DFT results

Q: What does PBEsol on r2SCAN geometries give for one impact of a neutral 25 eV Ne atom on rearranged form of amorphous Si3N4 with F and NH (incident along the normal, on a line that passes 1.77 Å from H 0.7 Å above the top and 1.30 Å from N at the top, slab at 0 K, at the moment of the greatest force on the projectile) (remark: not checked against measurements; one trajectory, not a mean; a learned potential made the glass)?
A: The potential energy relative to the slab at rest and the projectile at infinity is 12.54 eV.

Q: What does RPBE on r2SCAN geometries give for one impact of a neutral 25 eV He atom on bare W(100) (incident along the normal, on a line that passes 1.45 Å from W at the top and 1.70 Å from W at the top, slab at 0 K, at the moment of the greatest force on the projectile) (remark: not checked against measurements; one trajectory, not a mean)?
A: The potential energy relative to the slab at rest and the projectile at infinity is 19.81 eV.

Q: What does RPBE on r2SCAN geometries give for one impact of a neutral 25 eV Ar atom on non-crystalline SiO2 with Si-CH3 groups at 4.1 per nm² (incident along the normal, on a line that passes 0.98 Å from H 1.2 Å above the top and 1.54 Å from H 1.4 Å above the top, slab at 0 K, at the moment of the greatest force on the projectile) (remark: not checked against measurements; one trajectory, not a mean; a learned potential made the glass)?
A: The potential energy relative to the slab at rest and the projectile at infinity is 11.44 eV.

Task: estimate the r2SCAN+rVV10 on r2SCAN geometries result for one impact of a neutral 50 eV Ar atom on free sheet of graphene (perpendicular incidence, impact site 0.1 Å from the centre of the largest hollow among the top atoms, path missing one top C by 1.32 Å and another top C by 1.36 Å, slab temperature 0 K, at the time of peak projectile force) (remark: not checked against measurements; one trajectory, not a mean).
Answer: potential energy relative to the slab at rest and the projectile at infinity 21.10 eV

Q: What does r²SCAN give for one impact of a neutral 25 eV C atom on HfO2(-111) (monoclinic, clean surface) (θ = 0°, aim point 0.1 Å from the topmost Hf atom, impact parameters 1.69 Å to O at the top and 0.10 Å to Hf at 0.9 Å below the top, T = 0 K, at peak force on the projectile) (remark: not checked against measurements; one trajectory, not a mean)?
A: The potential energy relative to the slab at rest and the projectile at infinity is 22.13 eV.

Task: estimate the r²SCAN result for one impact of a neutral 25 eV Ar atom on TiN(111), with a full layer of O in the places of the next N (normal incidence, impact parameter 0.46 Å to O (0.9 Å above the top) and 1.34 Å to Ti (at the top), slab at 0 K, at the instant of peak force on the projectile) (remark: not checked against measurements; one trajectory, not a mean).
Answer: potential energy relative to the slab at rest and the projectile at infinity 9.84 eV

Q: What does r2SCAN+rVV10 on r2SCAN geometries give for one impact of a neutral 50 eV Ar atom on Br-Si(100)(2×1) with one Si-Br bond on each dimer atom (incident at 30° from the normal, on a line that passes 1.79 Å from Br 2.1 Å above the top and 1.40 Å from Si at the top, slab at 0 K, at the moment of the greatest force on the projectile) (remark: not checked against measurements; one trajectory, not a mean)?
A: The potential energy relative to the slab at rest and the projectile at infinity is 24.78 eV.

Q: What does RPBE on r2SCAN geometries give for one impact of a neutral 50 eV Ar atom on clean Mo(110) surface (θi = 55° from the normal, impact parameters b1 = 1.26 Å and b2 = 1.00 Å (both top-layer Mo), Ts = 0 K, at F_max on the projectile) (remark: not checked against measurements; one trajectory, not a mean)?
A: The potential energy relative to the slab at rest and the projectile at infinity is 19.60 eV.